## Cr3AlN in Pm-3m
MACE-MPA-0 (machine-learned potential) results
compression modulus: 217 GPa

## MnCo4Ni3 in #115
MACE-MPA-0 (machine-learned potential) results
compression modulus: 178 GPa

## HgMg3S3Se in P3m1
DFT (PBEsol) results
compression modulus: 56 GPa

## TaC in F-43m
optB86b-vdW results
compression modulus: 231 GPa
expt.: TaC (Fm-3m): bulk modulus = 330 GPa

## WZrN2 in P63/mmc
PET-OMat-S (machine-learned potential) results
compression modulus: 294 GPa

## CdZnO2 in #115
DFT (PBE) results
compression modulus: 109 GPa

## As2Te2ClI in P3m1
PBE+D3(BJ) results
compression modulus: 29 GPa

## CuAu-I ordered InGaAs2 in P-4m2
PET-OMAD-S (machine-learned potential) results
compression modulus: 58 GPa

## Pt4GeSi3 in Pm
MACE-MPA-0 (machine-learned potential) results
compression modulus: 182 GPa

## NaLi5Sb2 in P3m1
DFT (PBEsol) results
compression modulus: 28 GPa

## BiSbSe3 in #160
r2SCAN+D3(BJ) results
compression modulus: 35 GPa

## InGa2SbAs2 in #156
DFT (r2SCAN) results
compression modulus: 59 GPa